DFT results

compound & space group & method & remark & K$_{0}$ [GPa] & lab value \\
\hline
Ba$_{4}$As & Pm$\bar{3}$m & HISS & - & 17 & - \\
HfTi$_{3}$Ge$_{2}$ & Fmm2 & GGA-PBEsol & doubtful: it relaxed to a cell whose proportions differ from the given one's by over 8% & 137 & - \\
Ba3La2Y2O9 & R3 & SevenNet-l3i5 (machine-learned potential) & - & 91 & - \\
FeBi$_{2}$ & I4/mcm & PET-OMat-S (machine-learned potential) & - & 69 & - \\
CdHg$_{6}$SeTe$_{6}$ & Imm2 & Stillinger-Weber (force field) & - & 44 & - \\
Ni$_{3}$PtSi$_{8}$ & Pm$\bar{3}$m & r²SCAN & - & 161 & - \\
Zr$_{4}$TiO$_{5}$ & C2/m & MACE-MPA-0 (machine-learned potential) & - & 160 & - \\
CuAgBiO$_{3}$ & Pc & SevenNet-0 (machine-learned potential) & - & 76 & - \\
NaCl-type baria & - & HSE & - & 75 & bulk modulus = 66.2 GPa (6-coordinated) \\
YGaI$_{4}$ & C2/m & rVV10 & - & 15 & - \\
Cr$_{3}$Rh$_{5}$ & Amm2 & r²SCAN & doubtful & 183 & - \\
Pt$_{4}$Cu$_{5}$ & I4/mmm & PET-OMat-S (machine-learned potential) & - & 186 & - \\
ScIn3Ga4O12 & C2/m & MACE-MPA-0 (machine-learned potential) & - & 162 & - \\
Mn$_{2}$Al$_{5}$Ga & Cmmm & r²SCAN & - & 108 & - \\
AuTaS$_{3}$ & Cmcm & MACE-MPA-0 (machine-learned potential) & - & 84 & - \\
In$_{3}$AlAs$_{2}$Sb$_{2}$ & P3m1 & GGA-PBEsol & - & 50 & - \\
SbAlO3 & R3m & GGA-PBEsol & - & 117 & - \\
BaZn2InSn & P4/nmm & PET-OMAD-S (machine-learned potential) & - & 47 & - \\
In$_{4}$GeS$_{3}$ & I4/mmm & GGA-PBEsol & - & 68 & - \\
SrAgSbSe$_{3}$ & P2$_{1}$/m & r²SCAN & - & 39 & - \\
WRh5 & Amm2 & GGA-PBEsol & - & 304 & - \\
MgMnAu2 & P4/mmm & MACE-MPA-0 (machine-learned potential) & - & 94 & - \\
CdZn$_{4}$SSe$_{4}$ & I$\bar{4}$m2 & PET-MAD-S 1.6 (machine-learned potential) & - & 60 & - \\
Ru$_{8}$GeSi$_{7}$ & P4/mmm & SevenNet-l3i5 (machine-learned potential) & - & 268 & - \\